Computed values

1. Ba3 Cr2 O8 in C2/c: r2SCAN+U shear modulus G 34 GPa, Young's modulus E 90 GPa